Calculated properties

According to r²SCAN, La₄SnSb₂ [I-42d, tetragonal] (remark: the magnetic order is undecided) has a total magnetic moment per atom of 0.2 Bohr magnetons per atom. At the r²SCAN level, Co3Ir [P63/mmc] shows a total magnetic moment per atom of 1.6 Bohr magnetons per atom. According to r²SCAN, Ti₄Co₇Si₄ [P-4m2, tetragonal] (remark: the magnetic order is undecided) has a total magnetic moment per atom of 0.3 Bohr magnetons per atom. At the r²SCAN level, Li₄Ba₆Mg₂NF₁₇ [Cmmm, orthorhombic] shows a total magnetic moment per atom of 0.0 Bohr magnetons per atom. According to r²SCAN+rVV10, Ba4Pt2HfTiO12 [P63mc] has a total magnetic moment per atom of 0.0 Bohr magnetons per atom. According to HSE, gallium phosphate [Pbca, orthorhombic] has a total magnetic moment per atom of 0.0 Bohr magnetons per atom. According to r²SCAN+rVV10, CdZnO2 [Pna21] has a total magnetic moment per atom of 0.0 Bohr magnetons per atom. At the r²SCAN level, Al₄GeSe₂ [R-3m, rhombohedral] shows a total magnetic moment per atom of 0.0 Bohr magnetons per atom. At the r²SCAN level, Ti₁₄Nb₅O₄N₁₇ [P3m1, trigonal] shows a total magnetic moment per atom of 0.0 Bohr magnetons per atom. At the r²SCAN+U level, Cu3VO4 [C2/c] shows a total magnetic moment per atom of 0.0 Bohr magnetons per atom. According to r²SCAN+U, MoTeO₆ [R-3, rhombohedral] has a total magnetic moment per atom of 0.0 Bohr magnetons per atom. According to r²SCAN, Cu₂₉Se₁₆ [Pm, monoclinic] has a total magnetic moment per atom of 0.0 Bohr magnetons per atom. According to r²SCAN, Cu4NiIn3Te8 [P-4] has a total magnetic moment per atom of 0.0 Bohr magnetons per atom. At the r²SCAN level, CaBi₂O₄ [P4₂/mbc, tetragonal] shows a total magnetic moment per atom of 0.0 Bohr magnetons per atom. According to r²SCAN, ζ-Ta₄C₃ has a total magnetic moment per atom of 0.0 Bohr magnetons per atom. According to r²SCAN, KHf₂S₄ [Pnma, orthorhombic] has a total magnetic moment per atom of 0.0 Bohr magnetons per atom. At the r²SCAN+rVV10 level, W₃Te₂S₄ [C2, monoclinic] shows a total magnetic moment per atom of 0.0 Bohr magnetons per atom. According to r²SCAN+rVV10, KSrCaYTe4 [R3m] has a total magnetic moment per atom of 0.0 Bohr magnetons per atom. At the HSE level, PbNd₆O₄(PO₄)₄ [P-1, triclinic] (remark: 4f moments left out) shows a total magnetic moment per atom of 0.0 Bohr magnetons per atom. At the r²SCAN+rVV10 level, CrV₂W₃O₁₇ [P1, triclinic] shows a total magnetic moment per atom of 0.0 Bohr magnetons per atom. According to HSEsol, ThZrO4 [P2/c] has a total magnetic moment per atom of 0.0 Bohr magnetons per atom. According to r²SCAN, H₈Si₉C₄O₁₅F₆ [P1, triclinic] has a total magnetic moment per atom of 0.0 Bohr magnetons per atom. According to r²SCAN, NaY₁₁Zr₃TcO₂₄ [P1, triclinic] (remark: the magnetic order is undecided) has a total magnetic moment per atom of 0.1 Bohr magnetons per atom. At the GGA-PBEsol level, Hf3Zr4Pd4 [P4/nmm] shows a total magnetic moment per atom of 0.0 Bohr magnetons per atom. At the r²SCAN level, Sc₄Ta₃C₇ [R-3m, rhombohedral] shows a total magnetic moment per atom of 0.0 Bohr magnetons per atom. According to r²SCAN, PdZr₂Te₄ [C2/m, monoclinic] has a total magnetic moment per atom of 0.0 Bohr magnetons per atom. At the r²SCAN+U level, SrCu₃O₄ [Pm-3n, cubic] shows a total magnetic moment per atom of 0.0 Bohr magnetons per atom. At the r²SCAN level, Ta₂WC₃ [R-3m, rhombohedral] shows a total magnetic moment per atom of 0.0 Bohr magnetons per atom. According to r²SCAN, OsBeSi [Pnma, orthorhombic] has a total magnetic moment per atom of 0.0 Bohr magnetons per atom. At the r²SCAN+rVV10 level, Ca₉Sb₂Te₆ [R-3, rhombohedral] shows a total magnetic moment per atom of 0.0 Bohr magnetons per atom. At the HSE level, LiZr₂Sn₃SbO₁₃ [P2₁, monoclinic] shows a total magnetic moment per atom of 0.0 Bohr magnetons per atom. At the optB86b-vdW level, SnH₆C₂P₂O₆ [P6₃, hexagonal] shows a total magnetic moment per atom of 0.0 Bohr magnetons per atom.